TaAu [Pm-3m], superlattice, 1/1 stacking
functional: rMS-RPBEl
atomic volume: 17.5 Å³ per atom

CuCNSe [R3m]
functional: vdW-DF-cx
remark: without LO-TO splitting
highest-frequency Γ mode without LO–TO splitting: 2132 cm^-1

Ga2PSb [R3m]
functional: HSE06 hybrid DFT
calculated bandgap: 0.28 eV

L12 Fe3Pt [Pm-3m], +3% biaxial strain in the (111) plane
functional: MACE-MPA-0 (machine-learned potential)
lowest optical-branch frequency at the BZ center (negative for an imaginary mode): 115.4 cm^-1